Calculated properties

* α-cristobalite SiO₂(101) surface with 4.9 single silanol groups per nm², band of the O-H stretch of weakly hydrogen-bonded OH bonded to Si (the lower in wavenumber of 2 such; 2 modes per cell) at the reacting site after the step Zn-O-H* + HfCl4 → Zn-O-HfCl3* + HCl (earlier: ZnMe2 binds at O-H and loses Me as CH4, then H2O replaces the grafted group's Me with OH, releasing CH4), supercell cross-section 1.6 nm²: r2SCAN+rVV10 (remark: such values missed their lab check in r2SCAN+rVV10; the product may have lower forms; rough for a hydrogen-bonded group) anharmonic wavenumber estimated from a Morse potential 3500 1/cm
* β-Si₃N₄(0001) with 6.0 NH₂/nm² and 6.0 NH/nm², band of the free N-H stretch of hydrogen-bonded NH2 bonded to Hf and Si (one mode per cell) at the reacting site after the step N-HfCl2(NH2)* + NH3 → N-HfCl(NH2)2* + HCl (earlier: HfCl4 binds at N-H and loses Cl as HCl, then NH3 replaces the grafted group's Cl with NH2, releasing HCl), supercell cross-section 1.5 nm²: r2SCAN+rVV10 (remark: such values missed their lab check in r2SCAN+rVV10; the product may have lower forms; rough for a hydrogen-bonded group) anharmonic wavenumber estimated from a Morse potential 3302 1/cm
* hydroxylated α-Al2O3(0001), with 15.3 bridging OH per nm², band of the O-H stretch of weakly hydrogen-bonded OH bonded to two Al (mixed with the O-H stretch of hydrogen-bonded OH bonded to two Al; one mode per cell) at the reacting site after the step O-H* + SiH2Cl2 → O-SiH2Cl* + HCl, 1.4 nm² cell: r2SCAN+rVV10 (remark: such values missed their lab check in r2SCAN+rVV10; the product may have lower forms; rough for a hydrogen-bonded group) anharmonic wavenumber estimated from a Morse potential 3595 1/cm
* amorphous InGaZnO₄ with 6.9 OH/nm², band of the O-H stretch of hydrogen-bonded OH bonded to Ga and In (one mode per cell) at the reacting site before the step O-H* + HfCl4 → O-HfCl3* + HCl, supercell cross-section 1.2 nm²: r2SCAN+rVV10 (remark: such values missed their lab check in r2SCAN+rVV10; one small patch, and a learned potential made the glass; rough for a hydrogen-bonded group) anharmonic wavenumber estimated from a Morse potential 3111 1/cm
* hydroxylated monoclinic HfO2(-111), with 2.3 terminal OH and 2.3 bridging OH per nm², band of the O-H stretch of weakly hydrogen-bonded OH bonded to two Hf (one mode per cell) at the reacting site after the step O-H* + SiH3(NSi2H6) → O-SiH3* + disilazane, 1.3 nm² cell: r2SCAN+rVV10 (remark: such values missed their lab check in r2SCAN+rVV10; the product may have lower forms; rough for a hydrogen-bonded group) anharmonic wavenumber estimated from a Morse potential 3392 1/cm